Relaxed structures from a DFT study of Cl on C's site next to Ti on Si's site in SiC (P63mc)

They can include metastable forms and reference structures, such as a clean host or a free molecule. Learned potentials proposed many of the starting structures, and made any amorphous part.

A periodic cell (C199ClSi199Ti, charge +1, net moment 2 μB), relaxed in r2SCAN:
400
Lattice="15.3893 0 0 -7.6947 13.3275 0 0 0 20.1545" pbc="T T T"
Si 0 0 0
Si 3.076 -0.001 -0.001
Si 6.155 0.002 0.003
Si 9.234 0.001 0.004
Si 12.314 -0.001 0
Si -1.537 2.666 0.002
Si 1.538 2.666 0.001
Si 4.617 2.665 0.002
Si 7.694 2.666 0.004
Si 10.772 2.665 0.004
Si -3.077 5.332 0.003
Si 0 5.332 0.002
Si 3.076 5.332 0.002
Si 6.156 5.331 0.002
Si 9.232 5.331 0.003
Si -4.617 7.998 0
Si -1.539 7.997 0.002
Si 1.538 7.997 0.002
Si 4.616 7.998 0.001
Si 7.694 7.999 -0.001
Si -6.157 10.663 -0.001
Si -3.079 10.662 0
Si -0.001 10.661 0.003
Si 3.078 10.661 0.002
Si 6.156 10.663 0
C 0 0 1.886
C 3.076 0 1.884
C 6.155 0.003 1.892
C 9.232 0.003 1.893
C 12.313 -0.001 1.885
C -1.539 2.666 1.887
C 1.538 2.666 1.886
C 4.618 2.665 1.891
C 7.694 2.666 1.892
C 10.769 2.665 1.893
C -3.078 5.332 1.889
C -0.001 5.332 1.889
C 3.076 5.332 1.888
C 6.157 5.33 1.891
C 9.231 5.33 1.892
C -4.617 7.997 1.886
C -1.54 7.997 1.889
C 1.538 7.997 1.889
C 4.615 7.997 1.886
C 7.694 7.998 1.884
C -6.156 10.662 1.886
C -3.078 10.662 1.886
C -0.001 10.662 1.889
C 3.077 10.661 1.887
C 6.156 10.662 1.886
Si -0.001 1.776 2.516
Si 3.074 1.775 2.513
Si 6.158 1.78 2.526
Si 9.229 1.78 2.527
Si 12.314 1.775 2.514
Si -1.539 4.443 2.519
Si 1.537 4.443 2.518
Si 4.614 4.444 2.516
Si 7.694 4.439 2.526
Si 10.774 4.444 2.518
Si -3.078 7.109 2.519
Si -0.001 7.109 2.52
Si 3.076 7.109 2.518
Si 6.155 7.112 2.513
Si 9.233 7.112 2.514
Si -4.618 9.774 2.516
Si -1.54 9.774 2.519
Si 1.538 9.774 2.519
Si 4.617 9.775 2.516
Si 7.694 9.775 2.516
Si -6.157 12.439 2.516
Si -3.081 12.438 2.514
Si -0.001 12.438 2.518
Si 3.081 12.438 2.514
Si 6.156 12.439 2.517
C -0.001 1.776 4.409
C 3.071 1.774 4.404
C 6.158 1.781 4.432
C 9.228 1.78 4.433
C 12.316 1.774 4.404
C -1.54 4.443 4.413
C 1.537 4.443 4.414
C 4.613 4.445 4.41
C 7.692 4.438 4.432
C 10.773 4.444 4.411
C -3.079 7.109 4.414
C -0.001 7.109 4.415
C 3.077 7.11 4.414
C 6.155 7.116 4.405
C 9.232 7.114 4.405
C -4.619 9.775 4.41
C -1.541 9.774 4.414
C 1.538 9.774 4.413
C 4.618 9.775 4.409
C 7.694 9.776 4.411
C -6.158 12.438 4.411
C -3.084 12.437 4.405
C -0.001 12.438 4.411
C 3.083 12.437 4.404
C 6.157 12.439 4.411
Si -0.001 0 5.034
Si -1.537 2.664 5.031
Si 1.534 2.665 5.031
Si 4.603 2.665 5.02
Si 10.784 2.664 5.025
Si -3.078 5.333 5.036
Si -0.002 5.332 5.037
Si 3.074 5.333 5.035
Si 6.15 5.344 5.02
Si 9.236 5.342 5.025
Si -4.618 8 5.032
Si -1.54 7.997 5.037
Si 1.537 7.998 5.037
Si 4.615 8.001 5.031
Si 7.694 8.001 5.031
Si -6.157 10.663 5.034
Si -3.081 10.661 5.032
Si -0.001 10.661 5.036
Si 3.08 10.661 5.031
Si 6.156 10.663 5.034
Si -4.621 13.326 5.031
Si -1.547 13.32 5.025
Si 1.546 13.319 5.025
Si 4.619 13.326 5.032
Si 7.694 2.666 5.078
C -0.001 -0.001 6.923
C 3.073 -0.001 6.922
C -1.533 2.663 6.918
C 1.53 2.664 6.92
C 4.585 2.661 6.901
C 10.8 2.658 6.901
C -3.077 5.333 6.927
C -0.002 5.332 6.926
C 3.073 5.334 6.928
C 6.144 5.361 6.901
C 9.238 5.359 6.904
C -4.617 8.004 6.921
C -1.54 7.997 6.926
C 1.537 7.998 6.926
C 4.614 8.005 6.92
C 7.693 8.001 6.922
C -6.158 10.663 6.924
C -3.084 10.659 6.921
C -0.001 10.661 6.927
C 3.083 10.658 6.918
C 6.157 10.663 6.923
C -1.561 13.31 6.904
C 1.559 13.308 6.901
C 4.62 13.326 6.922
C 7.698 2.663 7.043
Si 7.695 0.782 7.536
Si 4.611 0.885 7.544
Si 10.778 0.885 7.548
Si 6.059 3.61 7.516
Si 9.326 3.607 7.536
Si 7.694 6.227 7.544
Si 1.534 0.888 7.553
Si 13.853 0.889 7.553
Si -0.003 3.554 7.553
Si 3.054 3.556 7.553
Si 12.329 3.554 7.554
Si -1.539 6.222 7.557
Si 1.533 6.223 7.556
Si 4.603 6.24 7.553
Si 10.781 6.235 7.555
Si -3.079 8.886 7.553
Si -0.002 8.884 7.557
Si 3.076 8.888 7.553
Si 6.154 8.89 7.553
Si 9.233 8.889 7.553
Si -4.62 11.549 7.553
Si -1.548 11.536 7.555
Si 1.548 11.535 7.554
Si 4.618 11.549 7.553
Si 7.693 11.551 7.554
C 7.7 0.666 9.379
C 4.615 0.887 9.445
C 10.775 0.887 9.45
C 13.856 0.889 9.449
Ti 7.639 2.699 9.406
C -0.003 3.557 9.449
C 12.355 3.554 9.448
C 5.936 3.681 9.387
C 9.429 3.661 9.379
C 7.695 6.222 9.445
C -3.077 8.885 9.45
C 3.074 8.887 9.449
C 1.56 11.513 9.448
C 4.619 11.546 9.449
C 1.535 0.888 9.451
C 3.03 3.554 9.452
C -1.537 6.223 9.453
C 1.533 6.223 9.453
C 4.592 6.261 9.452
C 10.791 6.255 9.453
C -0.002 8.882 9.453
C 6.155 8.889 9.451
C 9.233 8.889 9.452
C -4.62 11.549 9.452
C -1.561 11.517 9.453
C 7.694 11.551 9.452
Si -1.524 2.663 10.078
Si 1.515 2.664 10.072
Si 4.559 2.668 10.054
Si 10.815 2.678 10.055
Si -3.072 5.333 10.072
Si -0.003 5.332 10.074
Si 3.067 5.337 10.07
Si 6.125 5.38 10.054
Si 9.262 5.355 10.051
Si -4.61 8.012 10.072
Si -1.539 7.997 10.073
Si 1.537 7.999 10.074
Si 4.606 8.018 10.072
Si 7.694 8.005 10.068
Si -3.088 10.648 10.072
Si 0.002 10.657 10.072
Si 3.087 10.651 10.078
Si 6.157 10.665 10.074
Si 9.23 10.664 10.074
Si -4.624 13.324 10.068
Si -1.546 13.291 10.051
Si 1.549 13.284 10.055
Si 4.626 13.322 10.068
Si 7.693 13.325 10.074
Cl 7.668 2.682 11.805
C 10.824 2.7 11.94
C 1.535 13.266 11.94
C 0.005 -0.001 11.966
C -1.524 2.663 11.97
C 1.524 2.668 11.965
C 4.577 2.671 11.96
C -3.076 5.336 11.966
C -0.002 5.333 11.965
C 3.075 5.333 11.964
C 6.131 5.363 11.96
C 9.249 5.357 11.96
C -4.609 8.006 11.965
C -1.539 7.997 11.965
C 1.536 7.997 11.965
C 4.607 8.008 11.965
C 7.694 8.003 11.965
C -6.155 10.662 11.966
C -3.082 10.65 11.965
C -0.003 10.658 11.966
C 3.088 10.651 11.97
C 6.159 10.658 11.966
C -4.622 13.325 11.965
C -1.554 13.302 11.96
C 4.639 13.315 11.953
Si -0.003 1.775 12.601
Si 3.028 1.771 12.601
Si 12.333 1.759 12.606
Si -1.536 4.439 12.597
Si 1.531 4.445 12.597
Si 10.787 4.448 12.603
Si 4.598 4.454 12.61
Si -3.072 7.11 12.598
Si -0.001 7.109 12.595
Si 3.071 7.114 12.597
Si 9.249 7.148 12.6
Si 6.136 7.154 12.601
Si -4.619 9.775 12.601
Si -1.537 9.768 12.597
Si 1.543 9.773 12.597
Si 4.617 9.778 12.601
Si 7.694 9.781 12.597
Si -6.163 12.436 12.597
Si -3.105 12.406 12.6
Si 0.003 12.424 12.603
Si 3.104 12.43 12.606
Si 6.166 12.433 12.592
Si 5.89 1.628 12.68
Si 7.691 4.748 12.68
Si 9.73 1.491 12.77
C 0.002 1.775 14.497
C 3.072 1.777 14.495
C 6.14 1.77 14.494
C 9.252 1.766 14.523
C 12.324 1.779 14.503
C -1.538 4.443 14.494
C 1.537 4.443 14.493
C 4.614 4.444 14.499
C 10.774 4.441 14.498
C 7.693 4.46 14.495
C -3.078 7.109 14.494
C 0 7.108 14.492
C 3.077 7.109 14.493
C 6.153 7.114 14.495
C 9.236 7.113 14.494
C -4.618 9.774 14.495
C -1.539 9.773 14.494
C 1.539 9.772 14.494
C 4.619 9.773 14.497
C 7.695 9.775 14.493
C -6.156 12.438 14.493
C -3.081 12.435 14.494
C 0.002 12.439 14.498
C 3.082 12.428 14.503
C 6.158 12.438 14.49
Si 15.388 -0.001 15.119
Si -1.53 2.668 15.125
Si 1.531 2.668 15.122
Si 4.593 2.675 15.136
Si 7.7 2.663 15.099
Si 10.799 2.672 15.149
Si -3.07 5.334 15.12
Si -0.002 5.333 15.118
Si 3.068 5.337 15.122
Si 6.136 5.347 15.136
Si 9.256 5.344 15.134
Si -4.611 8.001 15.122
Si -1.537 7.996 15.118
Si 1.536 7.997 15.118
Si 4.611 8.002 15.122
Si 7.695 8.004 15.122
Si -6.156 10.662 15.119
Si -3.078 10.655 15.122
Si 0.001 10.654 15.12
Si 3.08 10.653 15.125
Si 6.156 10.664 15.119
Si -4.623 13.324 15.122
Si -1.539 13.302 15.134
Si 1.547 13.301 15.149
Si 4.622 13.325 15.121
C 0 0 17.006
C 3.077 0 17.007
C 6.155 0 17.01
C 12.313 -0.001 17.009
C -1.536 2.668 17.012
C 1.539 2.667 17.008
C 4.615 2.666 17.011
C 7.693 2.667 16.986
C 10.777 2.668 17.022
C -3.077 5.332 17.008
C 0 5.332 17.006
C 3.077 5.332 17.008
C 6.155 5.333 17.011
C 9.234 5.332 17.01
C -4.616 7.997 17.007
C -1.539 7.997 17.006
C 1.538 7.996 17.006
C 4.616 7.996 17.008
C 7.695 7.997 17.007
C -6.156 10.662 17.006
C -3.078 10.662 17.007
C 0 10.661 17.008
C 3.078 10.659 17.012
C 6.156 10.662 17.006
C 1.54 13.322 17.022
Si 1.537 0.889 17.638
Si 4.613 0.886 17.642
Si 7.695 0.888 17.64
Si 10.778 0.886 17.646
Si 13.852 0.889 17.639
Si 0 3.556 17.641
Si 3.073 3.557 17.643
Si 6.155 3.554 17.638
Si 9.235 3.554 17.64
Si 12.318 3.557 17.647
Si -1.537 6.221 17.639
Si 1.536 6.221 17.639
Si 4.612 6.223 17.643
Si 7.695 6.224 17.642
Si 10.777 6.222 17.642
Si -3.076 8.884 17.639
Si 0 8.883 17.639
Si 3.076 8.884 17.641
Si 6.154 8.887 17.638
Si 9.234 8.887 17.638
Si -4.618 11.549 17.638
Si -1.539 11.546 17.642
Si 1.54 11.543 17.647
Si 4.617 11.549 17.639
Si 7.694 11.551 17.638
C 1.538 0.889 19.53
C 4.616 0.889 19.532
C 7.694 0.892 19.531
C 10.773 0.888 19.536
C 13.851 0.889 19.532
C 0.001 3.556 19.533
C 3.078 3.554 19.534
C 6.157 3.554 19.53
C 9.23 3.553 19.531
C 12.312 3.555 19.538
C -1.539 6.22 19.532
C 1.538 6.22 19.532
C 4.617 6.219 19.534
C 7.694 6.22 19.532
C 10.771 6.219 19.534
C -3.078 8.885 19.531
C -0.001 8.885 19.532
C 3.077 8.884 19.533
C 6.155 8.885 19.53
C 9.234 8.885 19.53
C 1.538 11.55 19.538
C 4.616 11.55 19.532
C -4.617 11.55 19.53
C -1.539 11.552 19.534
C 7.694 11.551 19.53
